amorphous In-Ga-Zn oxide (In:Ga:Zn = 1:2:1), Ga atom (bonded to 4 O; 3.59 Å from the defect) at interstitial H (charge -1; as H on metal; nearest metals Ga at 1.5 Å, Ga at 2.7 Å, In at 2.8 Å, Ga at 3.0 Å and Ga at 3.0 Å)
functional: DFT (r2SCAN)
remark: not checked against measurements; a learned potential made the glass; usually not the lowest form at this charge; includes a lasting rearrangement of the glass; without the cell's charged background, about 0.2 eV higher per unit of positive charge; with the core hole its sign may differ
Ga 1s BE shift (initial state only) vs. mean Ga BE of the defect-free film: 0.32 eV
Ga 1s binding energy shift without final-state effects, relative to the same atom in the absence of the defect: 0.06 eV

pair of adjacent S vacancies in the same plane of a freestanding puckered GeS monolayer
functional: r2SCAN+rVV10 + spin-orbit coupling
remark: such values missed their lab check
double donor level (+2/+1) above Ev: -0.60 eV
double donor level (+2/+1) below Ec: 2.56 eV
defect level ε(+2/+1) with respect to the vacuum level: -5.94 eV

additional molybdenum atom in an a-C:H matrix with 36 atomic percent hydrogen, charge q = +1, EF − E_VBM = Eg/2, mean of the per-cell minimum-energy sites
functional: DD-PBE0 on r2SCAN geometries
remark: not checked against measurements; the glass is a bond-switching model
solution energy with a gas-phase Mo atom as reference: -1.98 eV

pristine Cu(111), reaction Hf(OtBu)4 → Hf(OtBu)3* + OtBu* (Hf(OtBu)4 = tetrakis(tert-butoxo)hafnium) at a full inhibitor layer of acetylacetone (enol) (bound by Hacac → C5H7O2* + ½ H2; 2.7 per nm²), less one molecule per cell,, slab cell with a surface area of 1.48 nm²
functional: rev-vdW-DF2//r2SCAN+rVV10
remark: not checked against measurements; an unconfirmed saddle; the inhibitors move aside, over an unknown barrier
apparent barrier (transition state vs. separated reactants): 0.04 eV
activation energy Ea referenced to the adsorbed state: 0.93 eV
transition-state energy difference between the inhibited and uninhibited surfaces (inhibited − uninhibited, each at its best site): 0.38 eV

gallium phosphide (P6_3mc), four-layer cubic inclusion on (0001), for the pair of bounding faces
functional: PBEsol on r2SCAN geometries
remark: not checked against measurements
fault energy per unit area: -86.5 mJ/m²

amorphous Si3N4 with surface densities of 4.3 NH2 and 4.3 NH per nm², bis(cyclopentadienyl)dihydridomolybdenum adsorbed on a full inhibitor layer of acetylacetone (enol) (bound by Hacac + NH2* → C5H7O2* + NH3; 3.4 per nm²), less one molecule per cell,, surface cell area 1.16 nm², p = 10 Pa
functional: transition-state theory on optB88-vdW//r2SCAN+rVV10
remark: not checked against measurements; one patch of a glass that a learned potential made; the slab has a lower form; with estimated vibrations
log10 of the equilibrium fractional coverage by the intact molecule at 250 °C, ignoring reactions: -5.0

the gas-phase dissociative electron attachment e⁻ + MoCl3(NCMe) → MoCl2(NCMe)⁻ + Cl, NCMe: acetonitrile
functional: PBE0-D3(BJ)//ωB97X-D3(BJ)
remark: not checked against measurements; a ground state's spin is unsure
reaction threshold energy from thermochemistry at 0 K: 1.28 eV

[Ba(H2O)9]²⁺ + C2H6O7P2²⁻ = [Ba(C2H6O7P2)(H2O)6] + 3 H2O (aqueous), ligand, in any protonation state: 1-hydroxyethane-1,1-diphosphonate
functional: PBE0-D3(BJ)/SMD//B3LYP-D4 with 12 explicit outer waters
remark: the same calculation in ωB97M-V/SMD missed its lab check; the method's mean absolute error on like measurements is 2.2 log units
base-10 logarithm of the binding constant K at 25 °C: 1.9

isolated system of one neutral tin atom and one neutral cesium atom, lowest-lying state found, measured from the free-atom dissociation limit
functional: scalar-relativistic PBE0
remark: not checked against measurements
interaction energy ΔE_int at 0.8 Å: 775.9 eV
interaction energy ΔE_int at 0.9 Å: 494.5 eV
interaction energy ΔE_int at 1 Å: 317.8 eV
interaction energy ΔE_int at 1.1 Å: 208.9 eV
interaction energy ΔE_int at 1.2 Å: 141.2 eV
interaction energy ΔE_int at 1.3 Å: 97.71 eV

cubic indium oxide, V(O)–V(O) pair, lowest-energy configuration for each charge state
functional: hybrid DFT (HSE06)
remark: the pair may not be bound; an unsure charge correction; its two charges lie on unlike sites or axes; not checked against measurements
pressure coefficient of the energy separation from the VBM up to the (+4/+2) level: -25 meV/GPa
pressure coefficient of the depth of the (+4/+2) charge transition level below the conduction band edge: 62 meV/GPa

α-quartz SiO2 (P3221), N on O's site next to interstitial Cu, charge +2, spin 1, about C1 symmetry, nucleus: Cu with 1 N at 1.85 Å and 2 O at 1.91 to 2.21 Å, part of the defect, 1.85 Å from the atom with the most spin
functional: PBEsol on HSE06 geometries
remark: not checked against measurements
copper-63 quadrupolar coupling constant: -24.5 MHz

a-In–Ga–Zn–O with cation ratio In:Ga:Zn = 1:3:2, In atom (bonded to 6 O; to 5 O without the defect; 2.30 Å from the defect) at an O vacancy (charge +2; the missing O was bonded to 2 In, 1 Ga and 1 Zn; nearest metals Ga at 2.1 Å, In at 2.3 Å, Zn at 2.5 Å, In at 2.7 Å and Ga at 3.6 Å)
functional: DFT (r2SCAN)
remark: such values missed their lab check, which had only other elements; a learned potential made the glass; includes a lasting rearrangement of the glass; the sign means little, as η is near 1
¹¹⁵In quadrupolar coupling constant C_Q: -249 MHz
quadrupole asymmetry parameter η: 0.96